First-principles data

| Crystal | Case | Functional | Remark | Result |
|---|---|---|---|---|
| amorphous MoO$_{3}$ surface bearing 4.1 OH groups per square nanometer, a model of the native oxide on Mo metal | reaction O-H* + RuO4 → O* and (RuO4·H)*, surface cell area 1.46 nm² | ωB97M-V//r2SCAN+rVV10 | not checked against measurements; its electronic state is in doubt; one patch of a glass that a learned potential made | energy change of reaction from isolated reactants to adsorbed products 0.55 eV |
| Zn$_{2}$SiO$_{4}$ in non-crystalline form | reaction Zn-O + H2O → Zn-OH + H-O of one molecule with one Zn-O bond, site-averaged over 3 representative bonds | PBE0-D3(BJ) on r2SCAN+rVV10 geometries | barely checked against measurements; a learned potential made the glass; probably about 0.2 eV too low, to judge by coupled cluster on molecules; the search is unsure in glasses with a metal; many such bonds gave no path; at some sites the attacked bond doesn't fully break; a higher saddle may lie on the way; at some sites a higher saddle may lie on the way; at some sites it includes a lasting rearrangement of the glass | energy of the transition state with respect to the separated reactants (free molecule and glass) 1.14 eV |
| Ir(111) (clean surface) | N atom (bonded to 2 C and Zr; one of 2 alike) of intact adsorbed Zr(NMe2)4, at a coverage of 0.98/nm² | r2SCAN ΔSCF on r2SCAN+rVV10 geometries | its lab check passed, but had no case like this | N 1s core-level binding energy (CLBE, Fermi-level reference, aligned to one measured peak) 397.35 eV |
| F⁻ formation from gas-phase TiF by electron attachment with loss of atomic Ti | - | ωB97M-V//ωB97X-D3(BJ) | not checked against measurements; a ground state's spin is unsure | 0 K thermochemical limit for the reaction 2.41 eV |
| SiMe3(OMe) adsorbed on Si(100)-(2×1), with one OH and one H on each dimer, and every OH on the same side of the row | molecular adsorbate, areal density 0.85 nm⁻² | rev-vdW-DF2//r2SCAN+rVV10 | not checked against measurements | energy of adsorption, negative when adsorption is favorable -0.69 eV |
| gaseous Mo(MeCp)(CO)(NO) | - | PW6B95-D3(BJ)//ωB97X-D3(BJ) | - | E(triplet) − E(singlet) 29.6 kJ/mol |
| (La, Ta)-codoped t-Hf$_{0.5}$Zr$_{0.5}$O$_{2}$ (P42/nmc) with dopants on 6.25% and 6.25% of cation sites, respectively | polar-phase (001) in-plane lattice, ε$_{∥}$ = -2%, this phase in its lowest-energy epitaxial orientation, single quasirandom Hf$_{14}$Zr$_{14}$La$_{2}$Ta$_{2}$O$_{64}$ supercell | DFT-LDA | not checked against measurements | average high-frequency dielectric constant ε$_{∞}$ 5.42 |
| β-Si$_{3}$N$_{4}$(0001) surface with 6.0 NH$_{2}$/nm² and 6.0 NH/nm² | reaction N-InMe2* + NH3 → N-InMe(NH2)* + CH4 (co-reactant's ligand exchange; following N-H* + InMe3 → N-InMe2* + CH4; the grafted In is bonded to one N and two NH2 of the surface), 1.50 nm² supercell | transition-state theory on HSE06-D3(BJ)//r2SCAN+rVV10 | r2SCAN+rVV10 missed its lab check on barriers | base-10 logarithm of the per-site rate (s⁻¹, per free site) of barrier crossing from the gas at 1 Torr and 100 °C -9.9; base-10 logarithm of the per-site rate (s⁻¹, per free site) of barrier crossing from the gas at 1 Torr and 200 °C -7.3; base-10 logarithm of the per-site rate (s⁻¹, per free site) of barrier crossing from the gas at 1 Torr and 300 °C -5.6; base-10 logarithm of the per-site rate (s⁻¹, per free site) of barrier crossing from the gas at 1 Torr and 400 °C -4.3; log10 of the rate coefficient in s⁻¹ for crossing the barrier out of the adsorbed state at 100 °C -4.6; log10 of the rate coefficient in s⁻¹ for crossing the barrier out of the adsorbed state at 200 °C -1.1 |